First-principles data

At the DFT (PBEsol) level, NbRuIrCo (Pmmm) (at 1.5 GPa) shows a density of states within about 0.2 eV of the Fermi energy of 0.835 states/eV per atom and an average electron speed at the Fermi level of 4.148 10⁵ m/s.